First-principles data

CH₂NH(ads) → CHNH(ads) + H(ads) on Si-terminated TaSi₂(101̄2) by rev-vdW-DF2 (remark: this method missed its lab check) → Ea,app (from the gas-phase reactant) -1.23 eV
reaction Ru(C6H6)(chd)* → Ru(cyclo[CH2CHCHCHCHCH])(C6H6)* + H* on Ru(0001) precovered with 3.8 NH per nm², 1.59 nm² cell, chd: 1,3-cyclohexadiene by RPBE//rev-vdW-DF2 (remark: any barrier to entering the layer is left out) → Ea,app (from the gas-phase reactant) 1.63 eV
reaction Ir(MeCp)(chd)* → Ir(cyclo[CH2CHCHCHCHCH])(MeCp)* + H* on Ir(111) precovered with 1.2 (MeCp) per nm², 1.61 nm² cell, chd: 1,3-cyclohexadiene by optB88-vdW//rev-vdW-DF2 (remark: the same calculation in rev-vdW-DF2 missed its lab check on clean surfaces' barriers; any barrier to entering the layer is left out) → Ea,app (from the gas-phase reactant) -0.48 eV
the reaction HCOOH* → HCOO* + H* on Rh(111) precovered with 4.0 C per nm², 1.01 nm² cell by optB88-vdW//rev-vdW-DF2 (remark: the same calculation in rev-vdW-DF2 missed its lab check on clean surfaces' barriers; any barrier to entering the layer is left out) → Ea,app (from the gas-phase reactant) -0.16 eV
CH₃Cl* → CH₃* + Cl* on the Sc/Si-terminated ScSi(010) surface (lattice constants c < a < b) by RPBE//rev-vdW-DF2 → Ea,app (from the gas-phase reactant) 0.08 eV
bond cleavage in SiF₃CH₃* forming SiF₂CH₃* + F* on Si-terminated tetragonal MoSi₂(112) after preadsorption of 14.5 F atoms nm⁻², 1.24 nm² surface supercell by r2SCAN+rVV10//rev-vdW-DF2 (remark: the same calculation in rev-vdW-DF2 missed its lab check on clean surfaces' barriers; the layer has a lower arrangement that the search missed; the surface itself rearranges; counts from the reactant's rearranged layer; the top may be too high, as its layer is in a higher form than the reactant's; may include a further rebuilding of the surface) → Ea,app (from the gas-phase reactant) 2.09 eV, transition-state destabilization relative to the clean surface, both energies referenced to the gas (positive = less stable) 1.45 eV
Al(CH₂CHCH₂)(C₂H₅)₂* dissociation into Al(CH₂CHCH₂)(C₂H₅)* and C₂H₅* on the Al/Co-terminated CoAl(110) surface by RPBE//rev-vdW-DF2 (remark: close to its periodic image, so may depend on the cell's size; the barrier may be far too high, as the path may not begin at the reactant's lowest pose; the path may not begin at the reactant's pose) → Ea,app (from the gas-phase reactant) -0.49 eV
the reaction Mo(CH2CHCH2)Cp(CO)2* → Mo(CH2CHCH2)Cp(CO)* + CO* on Mo(110) precovered with 4.6 H per nm², 1.75 nm² cell by rev-vdW-DF2 (remark: this method missed its lab check on clean surfaces' barriers) → Ea,app (from the gas-phase reactant) -4.75 eV, transition-state destabilization relative to the clean surface, both energies referenced to the gas (positive = less stable) 0.05 eV
surface reaction SiH₃OC(CH₃)(CHC(CH₃)(O))(ads) → acac(ads) + SiH₃(ads) on CoSi₂(111) with Si termination, acac: acetylacetonate by RPBE//rev-vdW-DF2 → Ea,app (from the gas-phase reactant) 0.84 eV
the reaction Ni(iPr-amd)2* → Ni(CH3CH(CH2)NC(CH3)NCH(CH3)CH3)(iPr-amd)* + H* on Al/Ni-terminated NiAl(110) precovered with 12.2 Al per nm², 1.64 nm² cell, iPr-amd: N,N'-diisopropylacetamidinate by r2SCAN+rVV10//rev-vdW-DF2 (remark: the same calculation in rev-vdW-DF2 missed its lab check on clean surfaces' barriers; the surface itself rearranges) → Ea,app (from the gas-phase reactant) -2.16 eV
the reaction Pt(MeCp)(CH3)3* → Pt(CH3)3* + (MeCp)* on Pt(111) by RPBE//rev-vdW-DF2 → Ea,app (from the gas-phase reactant) 0.90 eV
decomposition of adsorbed SiI₄ to adsorbed SiI₃ and adsorbed I on silicon-terminated TiSi(210) (indexed with b < c < a) by r2SCAN+rVV10//rev-vdW-DF2 (remark: the same calculation in rev-vdW-DF2 missed its lab check; it probably has a faster way to split) → Ea,app (from the gas-phase reactant) -2.56 eV
the reaction SiH2Br2* → SiHBr2* + H* on Si/Ti-terminated C54-TiSi2(131) (axes a < b < c) by optB88-vdW//rev-vdW-DF2 (remark: the same calculation in rev-vdW-DF2 missed its lab check; the barrier may be too low, as DFT didn't follow the whole path; it probably has a faster way to split) → Ea,app (from the gas-phase reactant) -1.60 eV
surface reaction SiH₃OC(CH₃)(CHC(CH₃)(O))(ads) → acac(ads) + SiH₃(ads) on CsCl-type RuSi(110) with Ru/Si termination, acac: acetylacetonate by optB88-vdW//rev-vdW-DF2 (remark: the same calculation in rev-vdW-DF2 missed its lab check; it probably has a faster way to split) → Ea,app (from the gas-phase reactant) -1.17 eV
SiI₃OH(a) → SiI₃(a) + OH(a) at the Si-terminated WSi₂(112) surface, tetragonal polymorph by RPBE//rev-vdW-DF2 (remark: a lower path, on which other bonds change too, may exist; only an estimate, as no saddle converged; further bonds break past the saddle) → Ea,app (from the gas-phase reactant) 0.61 eV
the reaction CH3I* → CH3* + I* on Cu(111) by RPBE//rev-vdW-DF2 → Ea,app (from the gas-phase reactant) 0.88 eV
reaction Cu(hfac)(vtms)* → Cu(hfac)* + vtms* on Al-terminated θ-CuAl2(001) precovered with 15.9 Al per nm², 1.83 nm² cell, hfac: hexafluoroacetylacetonate, vtms: vinyltrimethylsilane, SiC5H12 by r2SCAN+rVV10//rev-vdW-DF2 (remark: the same calculation in rev-vdW-DF2 missed its lab check on clean surfaces' barriers; the surface itself rearranges; only an estimate, as no saddle converged; further bonds break past the saddle) → Ea,app (from the gas-phase reactant) -2.84 eV
the reaction SiCl3N(C(CH3)(NCH(CH3)2))(CH(CH3)2)* → iPr-amd* + SiCl3* on Ni/Si-terminated NiSi(111), iPr-amd: N,N'-diisopropylacetamidinate by optB88-vdW//rev-vdW-DF2 (remark: the same calculation in rev-vdW-DF2 missed its lab check; only an estimate, as no saddle converged) → Ea,app (from the gas-phase reactant) -0.05 eV
elementary step SiH₃F* → SiH₂F* + H* at the Si/Ti-terminated (0001) surface of Ti₅Si₃ by rev-vdW-DF2 (remark: this method missed its lab check; the saddle has no imaginary mode on a rigid slab; the program warned about an electronic state; the barrier may be too low, as DFT didn't follow the whole path; it probably has a faster way to split; the saddle is mainly another motion than the bond's breaking) → Ea,app (from the gas-phase reactant) -2.02 eV